Calculated properties

| Formula | System | Method | Remark | Energy relative to the bulk rutile (P42/mnm) phase and free H2O at 0 K [meV per cation] | Energy of the crystal that it was cut from relative to the bulk rutile (P42/mnm) phase [meV per cation] |
|---|---|---|---|---|---|
| unsupported (110) thin film of I41/amd anatase TiO2 with a thickness of 12 metal-atom layers | each surface carrying 1 added H2O per 25 Å² | HSE06 on r2SCAN+rVV10 geometries | not checked against measurements; these methods wrongly put other TiO2 phases below rutile | -4.1 | -91.7 |